Calculated properties

Within r2SCAN on HSE06 geometries, the Al–vacancy pair (V_Si–Al_Si) in diamond cubic silicon in Fd-3m (charge -2, spin 1/2, about C2h symmetry, nucleus: Si with 4 Si at 2.35 to 2.36 Å, 3.97 Å from the atom with the most spin, mean of 4 alike) is found to have a ∫(ρ↑ − ρ↓) dV over the atom's Voronoi cell of 0.015 electrons.
Within r2SCAN meta-GGA, an O atom (bonded to 3 In and 1 Ga; 3.51 Å from the defect) at interstitial H (charge +1; as a hydroxyl; nearest metals Ga at 2.5 Å, Zn at 2.6 Å, Zn at 2.7 Å, In at 2.7 Å and Zn at 3.1 Å) in amorphous InGaZnO4 (remark: such values missed their lab check; a learned potential made the glass) is found to have a ¹⁷O quadrupole coupling constant (C_Q) of -2.75 MHz and an EFG asymmetry parameter η of 0.74.
Ni on Zr's site in ZrO2 in P42/nmc (with the pure elements as reservoirs) was studied in r2SCAN with HSE06 band edges (remark: not checked against measurements), where its ΔHf (EF = E_VBM + Eg/2) equals 8.67 eV and its defect charge state q (EF at midgap) equals -2 e.
SiH4 adsorbed on bare rutile TiO2(110) (coverage 0.87 per nm², reacted: split into SiH3 (on O) and H (on O), 1 Si-H bond opened) was studied in rev-vdW-DF2//r2SCAN+rVV10 (remark: not checked against measurements; electrons probably enter the slab's conduction band, so it's sensitive to the cell and method; depends on the slab's thickness; other products may be lower), where its reactive adsorption energy from the gas (negative if exothermic) equals -1.39 eV.